First-principles data

- IrYP in P-6m2, #187: r²SCAN formation energy -1.29 eV per atom
- strontium trisulfide in Pmmn, #59: r²SCAN calculated band gap 0.79 eV
- Al2Hf5N3 in R-3m: r²SCAN formation energy -1.31 eV per atom
- BiAu2P2 in C2/m, #12: r2SCAN+rVV10 frequency of ²⁰⁹Bi's highest NQR line 59.9 MHz
- Cd2LaSbO6 in R3, #146: r²SCAN density 6.84 g/cm³, cohesive energy 4.59 eV/atom
- CdPtSr in Pnma, #62: r²SCAN width of the hyperbolic range of photon energy 0.00 eV, chroma C* 4, lightness L* 75, redness a* 4, yellowness b* -1, least plasma energy over polarisations 3.75 eV
- Cd12Si23C23 in P3m1, #156, wavelength: 450, thickness: 10: GGA-PBEsol yellowness b* 28, chroma C* 28, share of sunlight that a flat surface absorbs 38 %, transmittance of daylight through a film 10 nm thick 60 %, width of the hyperbolic range of photon energy 0.14 eV, contrast of the reflectance between polarisations at 450 nm 5 points
- AlB2-type zirconium boride, wavelength: 633, thickness: 10: GGA-PBEsol chroma C* 5, share of sunlight that a flat surface absorbs 45 %, share of daylight that a film 10 nm thick passes 21 %, width of the hyperbolic range of photon energy 0.00 eV
- PtK2C6Sb2 in P-3m1, #164: phonons alone in PBEsol, at 300 K mean free path of electrons at 300 K 11.8 nm
- ScAlCO in R-3m: HSE calculated band gap 1.18 eV
- AlPtLiGe in F-43m, #216: r²SCAN net magnetic moment 0.00 μB per atom
- PbTh3NaAs3 in Pm-3m, #221: HSE06 with spin-orbit coupling band gap by HSE06 with spin-orbit coupling 0.00 eV, topological band gap by HSE06 0.00 eV